Calculated properties

Calculations on the RhAl₃(1 1 1) surface (Pm3̄m, no. 221) (17.7 Å film) with MACE-MPA-0 (machine-learned potential) yield a γ_surf of 0.84 J/m^2. Calculations on the AgCuS(1 0 0) surface (Cmcm, no. 63) (7.8 Å film) with GGA-PBE (remark: doubtful: it includes the strain energy of another functional's geometry) yield a γ_surf of 0.18 J/m^2. Calculations on the ordered PbS₀.₅Se₀.₅(112̄0) surface (R3̄m, no. 166) (4.2 Å film) with CHGNet 0.3.0 (machine-learned potential) yield a γ_surf of 0.14 J/m^2. Calculations on the SrSnS₃(0 1 0) surface (Pnma, no. 62) (5.8 Å film) with GGA-PBEsol yield a γ_surf of 0.54 J/m^2. With GGA-PBEsol, we obtain for the rock-salt ScC(0 0 1) surface (18.5 Å film) a γ_surf of 1.49 J/m^2. Calculations on the ordered In₀.₈Ga₀.₂P(1 0 0) surface (Imm2, no. 44) (6.1 Å film) with PET-MAD-S 1.6 (machine-learned potential) yield a γ_surf of 0.78 J/m^2. With GGA-PBEsol, we obtain for the alpha-WSi₂(0 0 1) surface (3.9 Å film) a γ_surf of 2.70 J/m^2. With PET-MAD-S 1.6 (machine-learned potential), we obtain for the (11-20) surface of CaAl2Ge2 (P-3m1) (4.2 Å film) a γ_surf of 0.94 J/m^2. Calculations on the (110) surface of LiBi (P4/mmm) (9.4 Å film) with GGA-PBEsol (remark: doubtful) yield a γ_surf of 0.50 J/m^2. With PET-OMat-S (machine-learned potential), we obtain for the ordered Hf₀.₅Ti₀.₅Si₂(0 1 0) surface (Amm2, no. 38) (5.4 Å film) a γ_surf of 1.91 J/m^2. Calculations on the Co₂NiSi₆(1 0 0) surface (Immm, no. 71) (5.6 Å film) with GGA-PBEsol yield a γ_surf of 1.90 J/m^2. Calculations on the ordered W₀.₅Mo₀.₅Ge₀.₅Si₁.₅(0 1 0) surface (Amm2, no. 38) (9.1 Å film) with GGA-PBEsol yield a γ_surf of 2.32 J/m^2. Calculations on the (010) surface of BiF3 (Pnma) (7.2 Å film) with PBE+D3 (remark: doubtful: it includes the strain energy of another functional's geometry) yield a γ_surf of 0.51 J/m^2. With DFT-LDA, we obtain for the HfSe₂(0 0 1) surface (P2₁/c, no. 14) (16.2 Å film) (remark: doubtful: it includes the strain energy of another functional's geometry) a γ_surf of 0.82 J/m^2. With EAM (force field), we obtain for the (0001) surface of Ti3Pb (P63/mmc) (9.5 Å film) a γ_surf of 0.85 J/m^2. Calculations on the Al₂MnCu(1 1 0) surface (P4/mmm, no. 123) (7.9 Å film) with r²SCAN (remark: doubtful: it includes the strain energy of another functional's geometry) yield a γ_surf of 1.48 J/m^2. With MS2, we obtain for the orthorhombic SnS(1 1 0) surface (Pnma, no. 62) (3.8 Å film) a γ_surf of 0.29 J/m^2. With r²SCAN, we obtain for the ordered AlAs₀.₅P₀.₅(0 1 0) surface (Pmc2₁, no. 26) (6.8 Å film) (remark: doubtful: it includes the strain energy of another functional's geometry) a γ_surf of 0.79 J/m^2. With EAM (force field), we obtain for the Co₃Pd₄(1 0 0) surface (C2/m, no. 12) (15.7 Å film) a γ_surf of 1.84 J/m^2. With PET-OMat-S+D3(BJ) (machine-learned potential), we obtain for the ordered In₀.₅Ga₀.₅Sb(112̄0) surface (P3m1, no. 156) (4.5 Å film) a γ_surf of 0.49 J/m^2. With GGA-PBEsol, we obtain for the (110) surface of rock-salt LuS (Fm-3m) (5.6 Å film) a γ_surf of 1.21 J/m^2. Calculations on the CoAg(112̄0) surface (P6̄m2, no. 187) (5.3 Å film) with EAM (force field) yield a γ_surf of 1.31 J/m^2. With RPBE, we obtain for the CuO(1 0 1) surface (P4₂/mmc, no. 131) (5.1 Å film) a γ_surf of 0.54 J/m^2. With TPSS, we obtain for the Al₃P₂As(0 1 0) surface (Imm2, no. 44) (5.9 Å film) (remark: doubtful: it includes the strain energy of another functional's geometry) a γ_surf of 0.96 J/m^2.